Calculated properties

Crystal	Case	Theory	Remark	Greatest force pulling the departing fragment back [eV/Å]	Δz at F_max for the departing fragment [angstrom]
initially clean Al(111) with 7.3 Cl atoms added per nm²	recoil ejection of AlCl2 from the surface, 6.847 eV recoil of AlCl₂ as a whole along the outward surface normal, 2 Al-Cl bonds to the surface, Al 2.07 Å below the highest atom, 0.83 nm² cell, 0 K, single trajectory, departing fragment = kicked atoms plus any ligands still attached, minus any atoms that broke away	r2SCAN molecular dynamics	the fragment may still share charge with the slab where its flight was stopped	3.46	1.84